Calculated properties

* CH$_{3}$CH(CH$_{3}$)OH(a) → CH$_{3}$C(CH$_{3}$)OH(a) + H(a) on Ru(0001) precovered with 1.3 1,5-COD/nm², 1.59 nm² cell, cod: 1,5-cyclooctadiene: rev-vdW-DF2 (remark: this method missed its lab check on clean surfaces' barriers; any barrier to entering the layer is left out) transition-state energy relative to the gas-phase reactant 0.06 eV
* the reaction SiH(CH3)3* → SiH(CH3)2* + CH3* on Ir(111) precovered with 11.6 F per nm², 1.03 nm² cell: r2SCAN+rVV10//rev-vdW-DF2 (remark: the same calculation in rev-vdW-DF2 missed its lab check on clean surfaces' barriers; any barrier to entering the layer is left out; only an estimate, as no saddle converged) transition-state energy relative to the gas-phase reactant -2.16 eV
* reaction Mo(PhEt)2* → Mo(PhEt)* + PhEt* on Mo(111), PhEt: ethylbenzene: rev-vdW-DF2 (remark: this method missed its lab check) transition-state energy relative to the gas-phase reactant -2.46 eV
* conversion of Rh(acac)(CO)$_{2}$* to co-adsorbed Rh(acac)(CO)* and CO* on Rh(111) covered beforehand with 6.4 CH$_{3}$ per nm², 1.57 nm² cell, acac: acetylacetonate: optB88-vdW//rev-vdW-DF2 (remark: the same calculation in rev-vdW-DF2 missed its lab check on clean surfaces' barriers; any barrier to entering the layer is left out) transition-state energy relative to the gas-phase reactant -2.65 eV